We ran HSE06 on hydrogen interstitial close to the amorphous Y₂O₃/amorphous SiO₂ interface (site in a-Y₂O₃ at 5.0 Å from interface no. 1, bound to 1 O in the +2 state and to 3 Y in the -1 state) (remark: one site in one model; shallow levels aren't counted; includes a wider rearrangement of the stack; probably a metastable form; its depth differs with its charge) and found that its lowest-formation-energy charge state with the Fermi level at the valence band edge of amorphous Y₂O₃ is 2 e and its q(EF = E_CBM), a-Y₂O₃ is -1 e.